Simulation summary

r²SCAN gives CaMn2Bi2 (P21/m, no. 11) (remark: not the ground state; doubtful; without LO-TO splitting) a maximum zone-center phonon frequency (no LO-TO splitting) of 201 cm⁻¹.
HSE06 gives Ba2MgSeO6 (Fm-3m) a computed E_g (direct) of 2.887 eV, a G_VRH of 77.24 GPa, a Young's modulus (Voigt–Reuss–Hill average) of 193.2 GPa, an elastic modulus C11 of 190.5 GPa, an elastic modulus C12 of 98.69 GPa and an elastic modulus C44 of 109.4 GPa.
r2SCAN+D3(BJ) predicts that SiSbSe3 (R-3, no. 148) has an elastic modulus C13 of 11.32 GPa, an elastic modulus C33 of 28.98 GPa, an elastic modulus C44 of 8.66 GPa and a ν_VRH of 0.280.
r²SCAN predicts that La4CuIn3 (Pmm2, no. 25) (remark: without LO-TO splitting) has a maximum zone-center phonon frequency (no LO-TO splitting) of 161 cm⁻¹.